Computed values

Within LAK + Boltzmann transport, CsCl-type RuAl(110) with a flat, clean surface (101 Å² surface cell) (remark: the same calculation in r2SCAN missed its lab check on pure metals) is found to have a non-specularity 1 − p of electron scattering (0 if specular) of 0.408, a (ρ_film − ρ_0)·t/2 for a thick film with two identical surfaces, averaged over current directions of 4.47 μΩ cm nm, a resistivity increase due to surface scattering times film thickness, per surface, for thick films carrying current along [001] of 0.47 μΩ cm nm, a resistivity increase due to surface scattering times film thickness, per surface, for thick films carrying current along [11̄0] of 8.47 μΩ cm nm, a diffuse scattering fraction 1 - p before relaxation (0 for specular scattering) of 0.407 and a thickness-normalised excess resistivity Δρ·d for one surface of a thick film, 100% diffuse scattering of 10.95 μΩ cm nm.
Within rev-vdW-DF2, the reaction TiCp2* → Ti(cyclo[CCHCHCHCH])(Cp)* + H* on N/Ti-terminated TiN(100) (remark: this method missed its lab check) is found to have a forward barrier E_a,fwd, referenced to the adsorbed reactant of 0.71 eV.
the polar dissociation of an isolated FeBr(CO)₂ molecule to Fe(CO)₂⁺ and Br⁻ by electron impact was studied in r2SCAN-D4//ωB97X-D3(BJ) (remark: not checked against measurements; a ground state's spin is unsure), where its thermochemical threshold E_th(0 K) equals 7.15 eV.
The reaction O-H* + HfCl4 → O-HfCl3* + HCl (first ligand exchange) on 4H-SiC(0001), with one OH on each top Si atom (0.98 nm² cell) was studied in transition-state theory on HSE06-D3(BJ)//r2SCAN+rVV10 (remark: r2SCAN+rVV10 missed its lab check on barriers; on the hexagonally stacked one of this polytype's two terraces), where its log10 of the rate constant in s⁻¹ from the adsorbed state at 100 °C equals 9.3, its log10 of the rate constant in s⁻¹ from the adsorbed state at 200 °C equals 9.9, its log10 of the rate constant in s⁻¹ from the adsorbed state at 300 °C equals 10.4 and its log10 of the rate constant in s⁻¹ from the adsorbed state at 400 °C equals 10.7.
The initial uptake of bis(ethylcyclopentadienyl)ruthenium after the inhibitor 3-hexyne (100 Pa; a layer with a one-molecule gap in each cell wherever it stays) on pristine Ru(0001) vs. AlN(0001) (top Al layer capped with 75% NH₂ and 25% NH₃) (gas-phase precursor at a pressure of 10 Pa) was studied in transition-state theory on r2SCAN+rVV10 (no better than guessing on published processes) (remark: this method missed its lab check on sticking probabilities; first steps on ideal surfaces, not a film's selectivity; this approach missed its lab check on selectivity; uptake on AlN may be too low; uptake on Ru(0001) is rough), where its log10 of the uptake rate ratio of Ru(0001) to AlN at 150 °C equals 32.3, its log10 of the uptake rate ratio of Ru(0001) to AlN at 250 °C equals 25.9 and its log10 of the uptake rate ratio of Ru(0001) to AlN at 350 °C equals 21.6.
A Si atom (in SiH2; bonded to 2 H, and to O and Ir of the surface) of reacted SiH4 (split into SiH2 (on Ir and O) and 2 × H (on Ir)) on (2×2) phase of fcc-site O on Ir(111) at 1/4 ML coverage (adsorbed at an areal density of 0.98/nm²) was studied in RPBE ΔSCF on r2SCAN+rVV10 geometries (remark: not checked against measurements; other products may be lower), where its XPS chemical shift of Si 2p3/2 vs. Si bonded to 4 H in SiH₄(g) (adsorbate-free surface work function added) equals -1.56 eV.
the O adatom on Ru(101̄0) (oxygen coverage of 1.4 nm⁻², most stable position) was studied in rev-vdW-DF2, where its maximal displacement magnitude among host atoms equals 0.06 Å and its strain energy in the host matrix equals 0.08 eV.
Ruthenium impurity atoms dissolved in titanium diboride (P6/mmm) (element-rich limits at μ_i = μ_i(pure element) or where a vacancy formation energy reaches zero, other compounds neglected) was studied in RPBE on r2SCAN geometries (remark: not checked against measurements; may not be converged with the cell's size; this route is in doubt), where its equilibrium interstitial diffusion activation energy Q in the Ti-rich limit, measured from its lowest-energy site equals 7.01 eV and its equilibrium interstitial diffusion activation energy Q in the B-rich limit, measured from its lowest-energy site equals 10.12 eV.